First-principles data

With PBE, we obtain for Ge3Si2C7 [#8] (+1.2% (100) biaxial strain) a longest distance from Ge to its first shell of neighbours of 2.647 Å and a strain normal to the (100) plane of 0.384 %.

With rev-vdW-DF2, we obtain for α-germanium monosulfide (under uniaxial strain of -1% in the [001] direction) a longest distance from Ge to its first shell of neighbours of 2.471 Å and a mean transverse strain of 0.276 %.

With PBEsol, we obtain for Li4GeO4 [P-1] (+2% biaxial strain in the (001) plane) a longest distance from Ge to its first shell of neighbours of 1.795 Å and a strain normal to the (001) plane of -1.166 %.

Calculations on GeSi5N8 [#6] (-2.4% (001) biaxial strain) with PBE yield a longest distance from Ge to its first shell of neighbours of 1.832 Å and a strain normal to the (001) plane of 1.724 %.

With PBE, we obtain for BaGe (barium monogermanide) [#63] (under uniaxial strain of +1% in the [100] direction) a longest distance from Ge to its first shell of neighbours of 2.680 Å and a mean transverse strain of -0.306 %.

Calculations on Si2GeSn [#25] with PBE yield a longest distance from Ge to its first shell of neighbours of 2.629 Å.

With PBEsol, we obtain for In2GeHfO7 [Cm] (-3% biaxial strain in the (001) plane) a longest distance from Ge to its first shell of neighbours of 1.785 Å and a strain normal to the (001) plane of 3.269 %.

With PBE, we obtain for SnGeSi4N8 [#6] (-3% (001) biaxial strain) a longest distance from Ge to its first shell of neighbours of 1.858 Å and a strain normal to the (001) plane of 1.989 %.

Calculations on GeSiO4 [#31] (+0.8% (001) biaxial strain) with PBEsol yield a longest distance from Ge to its first shell of neighbours of 1.938 Å and a strain normal to the (001) plane of -0.802 %.

Calculations on GeSi13 [#8] (-3% (001) biaxial strain) with PBEsol yield a longest distance from Ge to its first shell of neighbours of 2.381 Å and a strain normal to the (001) plane of 2.054 %.

Calculations on Ge3SiO8 [#65] (+1.5% (001) biaxial strain) with r2SCAN yield a longest distance from Ge to its first shell of neighbours of 1.952 Å and a strain normal to the (001) plane of -0.816 %.

With PBE, we obtain for SnGeSi6 [#8] (-0.8% (010) biaxial strain) a longest distance from Ge to its first shell of neighbours of 2.432 Å and a strain normal to the (010) plane of 0.405 %.

Calculations on CuCoGeSi [#26] (under uniaxial strain of +2.4% in the [010] direction) with PBEsol yield a longest distance from Ge to its first shell of neighbours of 2.716 Å and a mean transverse strain of -0.686 %.

Calculations on ZnGeCSe [#24] (pressurized to 5 GPa) with PBEsol yield a longest distance from Ge to its first shell of neighbours of 1.927 Å and a change in volume of -4.327 %.

Calculations on SiGeN2O [#9] (under uniaxial strain of -1% in the [100] direction) with PBE yield a longest distance from Ge to its first shell of neighbours of 1.846 Å and a mean transverse strain of 0.141 %.

Calculations on MgGeO3 (magnesium metagermanate) [#12] (+3% (001) biaxial strain) with PBEsol yield a longest distance from Ge to its first shell of neighbours of 1.749 Å and a strain normal to the (001) plane of -2.732 %.

With r2SCAN, we obtain for Sn2GeSi [#25] (-0.75% (100) biaxial strain) a longest distance from Ge to its first shell of neighbours of 2.630 Å and a strain normal to the (100) plane of 0.411 %.

Calculations on SnGeO2S2 [#65] (pressurized to 8 GPa) with PBE yield a longest distance from Ge to its first shell of neighbours of 1.962 Å and a change in volume of -6.704 %.

Calculations on Sn5Ge [#22] (-3% (001) biaxial strain) with PBEsol yield a longest distance from Ge to its first shell of neighbours of 3.021 Å and a strain normal to the (001) plane of 2.643 %.

Calculations on GeSi2 [#8] (+1.5% (001) biaxial strain) with PBEsol yield a longest distance from Ge to its first shell of neighbours of 2.461 Å and a strain normal to the (001) plane of -1.087 %.

With PBEsol, we obtain for Sn3Ge [#15] (-2.4% (001) biaxial strain) a longest distance from Ge to its first shell of neighbours of 3.051 Å and a strain normal to the (001) plane of 2.543 %.

With PBEsol, we obtain for Sn2Ge3Si3 [#8] (under uniaxial strain of -2% in the [100] direction) a longest distance from Ge to its first shell of neighbours of 2.621 Å and a mean transverse strain of 0.399 %.

With PBEsol, we obtain for Pt4SiGe3 [#6] (-1% (100) biaxial strain) a longest distance from Ge to its first shell of neighbours of 2.986 Å and a strain normal to the (100) plane of 1.175 %.

Calculations on Pt4GeSi3 [Pmc21] (+2% uniaxial strain along [010]) with r2SCAN yield a longest distance from Ge to its first shell of neighbours of 2.934 Å and a mean transverse strain of -0.659 %.